Compound	Space group	Functional	Remark	Formation energy from the elements [eV per atom]
La2IrAg	#11	DFT (r2SCAN)	-	-0.6
Sn2OH2	C2/m	mBEEF	doubtful: it includes the strain energy of another functional's geometry	-0.2
CaZnTe2	#162	DFT-PBEsol	-	-0.8
ordered Sn0.375Ge0.25Si0.375	#156	PET-OMat-S (machine-learned potential)	-	0.2